At the HSE06@PBE level, SiGe (P3m1) (-0.75% uniaxial strain along [0001]) shows a computed smallest direct gap of 0.912 eV. According to MACE-MPA-0+D3(BJ) (machine-learned potential), BaCsI3 (Pnma) (ε_[001] = -1.5%, uniaxial) has a strain energy E_s of 0.327 meV atom⁻¹ and a uniaxial tensile stress (negative in compression) of -0.149 GPa. At the LDA level, TiNbPb2O6 (P4/mmm) ((110) in-plane biaxial strain of +3.6%, no out-of-plane cell relaxation) shows an average in-plane stress (tensile positive) of 13.57 GPa. At the PBEsol level, AlB2N2As (Cm) shows a computed band gap of 1.10 eV. According to PBEsol, a freestanding sheet of magnesium scandium selenide (MgSc2Se4) has an EA of 4.18 eV. At the LDA level, NiTi3Si8 (Pm-3m) (with the lattice vectors of Co3NiSi8) shows an electronic density of states near the Fermi level (within about 0.4 eV) of 0.575 states/eV per atom. At the LDA level, SnGeSi2O8 (C2) (+1.5% (001) biaxial strain) (remark: doubtful: it includes the strain energy of another functional's geometry) shows a strain energy E_s of 6.598 meV atom⁻¹. According to PBE, Pb2TiRuO6 (Pmm2) (+1.6% biaxial strain in the (001) plane, other dimensions held) has a largest on-site spin moment of 0.533 μ_B, a strain energy E_s of 5.845 meV atom⁻¹ and an average in-plane stress (tensile positive) of 4.399 GPa. At the MACE-MPA-0 (machine-learned potential) level, AgLiSe (P4/nmm) (+1% (001) biaxial strain) shows a strain energy E_s of 0.856 meV atom⁻¹ and an average in-plane stress (tensile positive) of 0.718 GPa. According to MACE-MPA-0 (machine-learned potential), RuNdO3 (Pm-3m) has a cell volume per atom of 12.5 Å3/atom. According to rigid-ion Morse (force field), SnTiCaBaO6 (I-4) has a cell volume per atom of 12.7 Å3/atom. At the PBE level, Ni3Fe9Lu2Sb7 (P-6) shows a net magnetic moment μ of 0.94 Bohr magnetons per atom. At the PBE level, rutile nickel(II) fluoride (P4_2/mnm) (-1.6% (001) biaxial strain) shows a m_e* of 2.13 m₀. According to PBE+D3(BJ), AlB3N4 (Imm2) (at 8 gigapascals) has a lattice parameter a of 2.613 Å, a lattice constant b of 11.59 Å, a unit-cell edge length c of 4.677 Å, a D_calc of 2.707 g cm⁻³, a mean nearest-neighbour distance of 1.488 Å and a shortest bond length from Al to its first coordination sphere of 1.652 Å. At the optB88-vdW level, CuMg2GeO4 (Cm) (ε_[001] = +0.75%, uniaxial) shows an electronic density of states near the Fermi level (within about 0.2 eV) of 0.310 states/eV per atom, a strain energy E_s of 0.196 meV atom⁻¹ and a uniaxial tensile stress (negative in compression) of 0.823 GPa. At the PBEsol level, NbTaLi2O6 (R3) (ε_[1-100] = +4.5%, uniaxial) shows a m_e* of 0.84 m₀.